First-principles data

| Formula | Case | Functional | Remark | Result |
|---|---|---|---|---|
| removal of O from RhO(chd)* to leave Rh(chd)* on Rh(211), with O adsorbed on the surface | chd: 1,3-cyclohexadiene | harmonic transition-state theory on RPBE//rev-vdW-DF2 | an adsorbate's ring lies on the surface, and has nearly left its metal | log10 k_fwd (s⁻¹) at 200 °C 10.7; log10 k_fwd (s⁻¹) at 300 °C 11.0; log10 k_fwd (s⁻¹) at 400 °C 11.3 |
| removal of O from IrO(chd)* to leave Ir(chd)* on Ir(111), with O adsorbed on the surface | chd: 1,3-cyclohexadiene | harmonic transition-state theory on r²SCAN+rVV10//rev-vdW-DF2 | the same calculation in rev-vdW-DF2 missed its lab check on barriers; an adsorbate's ring lies on the surface, and has nearly left its metal | log10 k_fwd (s⁻¹) at 200 °C 8.0; log10 k_fwd (s⁻¹) at 300 °C 9.0; log10 k_fwd (s⁻¹) at 400 °C 9.7 |
| the reaction Mo(cyclo[C(CHCH3)CHCHCHCH])* → Mo* + cyclo[C(CHCH3)CHCHCHCH]* on Mo(110) | - | harmonic transition-state theory on r²SCAN+rVV10//rev-vdW-DF2 | the same calculation in rev-vdW-DF2 missed its lab check on barriers; an adsorbate's ring lies on the surface, and has nearly left its metal | log10 k_fwd (s⁻¹) at 200 °C 10.6; log10 k_fwd (s⁻¹) at 300 °C 11.0; log10 k_fwd (s⁻¹) at 400 °C 11.4 |
| CH3CH2I(ads) → C2H5(ads) + I(ads) on Ru(0001) at a PhEt precoverage of 1.3 nm⁻² | 1.59 nm² cell, PhEt: ethylbenzene | harmonic transition-state theory on RPBE//rev-vdW-DF2 | - | log10 k_fwd (s⁻¹) at 200 °C 9.3; log10 k_fwd (s⁻¹) at 300 °C 10.0; log10 k_fwd (s⁻¹) at 400 °C 10.5; base-10 logarithm of the per-site reverse rate constant in s⁻¹ at 300 °C and unit coverages -0.8 |
| surface dissociation step SiF2CH3* + * → SiFCH3* + F* on Si/Ti-terminated Ti5Si3(0001) | - | harmonic transition-state theory on RPBE//rev-vdW-DF2 | the program warned about an electronic state | log10 k_fwd (s⁻¹) at 200 °C 1.2; log10 k_fwd (s⁻¹) at 300 °C 3.2; log10 k_fwd (s⁻¹) at 400 °C 4.6; base-10 logarithm of the per-site reverse rate constant in s⁻¹ at 300 °C and unit coverages -0.3 |
| reaction Ni(CH3N(CH3)CH2C(CH3)O)(dmap)* → Ni(dmap)* + CH3N(CH3)CH2C(CH3)O* on Al-terminated NiAl(100) | dmap: 1-dimethylamino-2-propoxide | harmonic transition-state theory on rev-vdW-DF2 | this method missed its lab check on barriers; close to its periodic image, so may depend on the cell's size; an earlier saddle may be higher | log10 k_fwd (s⁻¹) at 200 °C 7.0; log10 k_fwd (s⁻¹) at 300 °C 8.1; log10 k_fwd (s⁻¹) at 400 °C 8.8 |
| the reaction HI* + O* → OH* + I* on Sc/Si-terminated ScSi(010) (axes c < a < b) | - | harmonic transition-state theory on r²SCAN+rVV10//rev-vdW-DF2 | the same calculation in rev-vdW-DF2 missed its lab check on barriers | log10 of the forward rate coefficient in s⁻¹ per surface site at 200 °C, for unit coverages of the reactants 12.6; log10 of the forward rate coefficient in s⁻¹ per surface site at 300 °C, for unit coverages of the reactants 12.5; log10 of the forward rate coefficient in s⁻¹ per surface site at 400 °C, for unit coverages of the reactants 12.5; base-10 logarithm of the per-site reverse rate constant in s⁻¹ at 300 °C and unit coverages -8.6 |
| I loss from adsorbed AlI3 to give AlI2* and I* on the Al/Sc termination of Al3Sc(111) after preadsorption of 4.3 N(CH3)2/nm² | 1.16 nm² cell | harmonic transition-state theory on rev-vdW-DF2 | this method missed its lab check on clean surfaces' barriers; an adsorbed state may be short-lived; the layer rearranges into a higher form than its reference, and a lower one may exist; may be too fast, as any rise to the separated fragments isn't counted | log10 k_fwd (s⁻¹) at 200 °C 5.4; log10 k_fwd (s⁻¹) at 300 °C 6.7; log10 k_fwd (s⁻¹) at 400 °C 7.6 |